Computed values

[rev-vdW-DF2] CCHC adsorbed on Rh(111) precovered with 6.0 N per nm², 1.01 nm² cell (remark: the layer has a lower arrangement that the search missed): adsorbate net charge from Bader charge analysis = -0.49 e, work-function difference between the surface with and without the adsorbate = -0.39 eV, highest harmonic vibrational frequency of the adsorbate = 3055 1/cm
[rev-vdW-DF2] NH3 adsorbed on Mo(321) precovered with 7.2 Cl per nm², 1.11 nm² cell: adsorbate net charge from Bader charge analysis = 0.09 e, work-function difference between the surface with and without the adsorbate = -0.22 eV, highest harmonic vibrational frequency of the adsorbate = 3397 1/cm
[r2SCAN+rVV10] atomic N adsorbed on hydroxylated monoclinic ZrO2(-111), with 2.3 terminal OH, 2.3 bridging OH and 2.3 H2O per nm², θ = 0.75 nm⁻² (remark: at best metastable, as a reacted form is lower in r2SCAN+rVV10; a bond of the surface opens): Q_Bader(adsorbate), net = -0.55 e, adsorbate-induced shift of the vacuum level = -0.05 eV, unsigned net spin moment of the adsorbate by Hirshfeld population analysis = 0.57 Bohr magnetons
[rev-vdW-DF2] SiCl4 adsorbed on Si-terminated IrSi(011) (axes b < a < c) precovered with 7.6 Cl per nm², 1.57 nm² cell: adsorbate net charge from Bader charge analysis = 0.01 e, work-function difference between the surface with and without the adsorbate = -0.02 eV, highest harmonic vibrational frequency of the adsorbate = 592 1/cm
[rev-vdW-DF2] CH3OH adsorbed on a (111) iridium surface already carrying 3.1 acetylacetonate groups per square nanometer, 1.61 nm² cell, acac: acetylacetonate (remark: the layer has a lower arrangement that the search missed; the search may have missed a lower arrangement of the layer): adsorbate net charge from Bader charge analysis = -0.02 e, work-function difference between the surface with and without the adsorbate = 0.03 eV, highest harmonic vibrational frequency of the adsorbate = 3529 1/cm
[r2SCAN+rVV10] ZnEt2 adsorbed on bare Nb(110), coverage 0.81 per nm², intact (remark: at best metastable, as a reacted form is lower in r2SCAN+rVV10): Q_Bader(adsorbate), net = -0.64 e, ΔΦ_ads = -0.36 eV
[rev-vdW-DF2] Si2Cl6 adsorbed at 0.7 iPr-DAD nm⁻² precoverage on the Si-terminated CoSi2(111) surface, 1.49 nm² cell, iPr-dad: 1,4-diisopropyl-1,4-diazabutadiene: adsorbate net charge from Bader charge analysis = -0.07 e, work-function difference between the surface with and without the adsorbate = 0.12 eV, highest harmonic vibrational frequency of the adsorbate = 591 1/cm
[rev-vdW-DF2] cyclo[C(CH)CHCHCHCH]* on Si-terminated HfSi(210) (b < c < a setting): adsorbate net charge from Bader charge analysis = -1.54 e, work function shift on adsorption at 1 adsorbate per 1.07 nm² = -0.34 eV, highest harmonic vibrational frequency of the adsorbate = 3146 1/cm